Computed values

At the r2SCAN level, A15 Mo3Pt in Pm-3n shows a mean density of states in a window of roughly ±0.4 eV centred on EF of 0.929 states/eV per atom.
According to r2SCAN-L, Th7Te12 in P-6, No. 174 has a mean density of states in a window of roughly ±0.4 eV centred on EF of 0.473 states/eV per atom.
At the LDA level, Al3Cu3NbTa in P4mm, No. 99 shows a mean density of states in a window of roughly ±0.4 eV centred on EF of 0.559 states/eV per atom.
According to r2SCAN, a Ge_In center (site 2 of 2) in ordered In0.5Ga0.5Sb in R3m, No. 160 (substitution level 1/8) has a mean density of states in a window of roughly ±0.4 eV centred on EF of 0.119 states/eV per atom.
According to rMS-RPBEl, ordered Ta0.5Nb0.5N in P-3m1, No. 164 has a mean density of states in a window of roughly ±0.4 eV centred on EF of 0.276 states/eV per atom.
According to r2SCAN, a Ga_Mg center in Cu2MgBa in R-3m, No. 166 (substitution level 1/8) has a mean density of states in a window of roughly ±0.4 eV centred on EF of 0.519 states/eV per atom.
At the r2SCAN+rVV10 level, Cu3Ba4O6Se in Im-3m, No. 229 shows a mean density of states in a window of roughly ±0.4 eV centred on EF of 0.156 states/eV per atom.
According to r2SCAN, a Sn_W center in trirutile V2WO6 (substitution level 1/4) has a mean density of states in a window of roughly ±0.4 eV centred on EF of 0.368 states/eV per atom, an electron spin polarization in an energy window around EF of 98.81 %, a net magnetic moment of the simulation cell (spin only) of 14 μ_B and a largest atomic spin magnetic moment of 1.562 μ_B.
At the r2SCAN level, a Pt_Ni center (site 1 of 2) in Ni6TaHf in P-6m2, No. 187 (substitution level 1/18) shows a mean density of states in a window of roughly ±0.4 eV centred on EF of 0.435 states/eV per atom.
At the MS-B86bl level, Na substituting for Mo (site 1 of 2) in MoN in P63/mmc (6.25% Na) shows a mean density of states in a window of roughly ±0.4 eV centred on EF of 0.357 states/eV per atom.
According to r2SCAN, a neutral v_Mo center (site 5 of 6) in Al4Mo11Nb in Amm2, No. 38 (32-atom supercell) has a mean density of states in a window of roughly ±0.4 eV centred on EF of 0.541 states/eV per atom.
At the r2SCAN+SOC level, a neutral Ir vacancy in Zr3Ir2RhAl3 in P31m (27-atom cell) shows a mean density of states in a window of roughly ±0.4 eV centred on EF of 0.561 states/eV per atom.
At the PBEsol level, a Pd_Ag center (site 2 of 3) in Cu3Ag5 in R-3m, No. 166 (substitution level 1/20) shows a mean density of states in a window of roughly ±0.4 eV centred on EF of 0.277 states/eV per atom.
At the HISS level, an Al_Pt center in PdPt2LaSi2 in C2/m, No. 12 (substitution level 1/8) shows a mean density of states in a window of roughly ±0.4 eV centred on EF of 0.328 states/eV per atom.
According to PBEsol, an Au_Ni center in D019 InNi3 (substitution level 1/18) has a mean density of states in a window of roughly ±0.4 eV centred on EF of 1.180 states/eV per atom and a largest atomic spin magnetic moment of 0.147 μ_B.
According to PBEsol, a Si_In center in Al2InIr3 in P4/mmm, No. 123 (substitution level 1/4) (remark: doubtful) has a mean density of states in a window of roughly ±0.4 eV centred on EF of 0.239 states/eV per atom.
According to BEEF-vdW, a Ge_Si center (next to 3 Ni and 6 Ti) in NiTiSi in P-62m, No. 189 (substitution level 1/9) has a mean density of states in a window of roughly ±0.4 eV centred on EF of 0.704 states/eV per atom.
According to HSE06, a neutral v_Au center in Zn6Au3Ca2 in P31m, No. 157 (33-atom supercell) has a mean density of states in a window of roughly ±0.4 eV centred on EF of 0.364 states/eV per atom.
According to HISS, AlCo4W in P-3m1, No. 164 has a mean density of states in a window of roughly ±0.4 eV centred on EF of 0.317 states/eV per atom, an electron spin polarization in an energy window around EF of 4.50 % and a largest atomic spin magnetic moment of 2.023 μ_B.
At the PBEsol level, Ti5Sb3 in I4/mcm, No. 140 shows a mean density of states in a window of roughly ±0.4 eV centred on EF of 1.000 states/eV per atom.
At the optPBE-vdW level, CoIrPt4Al8 in C2/m shows a mean density of states in a window of roughly ±0.4 eV centred on EF of 0.203 states/eV per atom.
According to mTASK, an Ag_Rh center (9-fold site) in Al5Rh2 in P63/mmc, No. 194 (substitution level 1/8) has a mean density of states in a window of roughly ±0.4 eV centred on EF of 0.218 states/eV per atom.
At the LDA level, a P_Te center (next to 1 Ag and 3 Pt) in Ag3Pt3Te8 in R-3m, No. 166 (substitution level 1/16) shows a mean density of states in a window of roughly ±0.4 eV centred on EF of 0.531 states/eV per atom.
At the LAK level, Ni6MgAs4 in P-6m2, No. 187 shows a mean density of states in a window of roughly ±0.4 eV centred on EF of 0.522 states/eV per atom.